DFT results

Crystal, Case, Method, Remark, Result
stack of orthorhombic Hf0.5Zr0.5O2(100) on amorphous SiO2, interface 2, HISS, one small model of the interface; the same calculation in HSE06 missed its lab check, valence band offset (VBM of orthorhombic Hf0.5Zr0.5O2 less that of amorphous SiO2) 0.48 eV; conduction band offset (CBM of amorphous SiO2 less that of orthorhombic Hf0.5Zr0.5O2) 1.62 eV
the reaction SiI3N(CH3)2* → N(CH3)2* + SiI3* on Si-terminated tetragonal WSi2(112), -, optB88-vdW//rev-vdW-DF2, "the same calculation in rev-vdW-DF2 missed its lab check; only an estimate, as no saddle converged; further bonds break past the saddle", activation barrier from the adsorbed reactant 0.26 eV; energy of the transition state relative to the gas-phase reactant -1.04 eV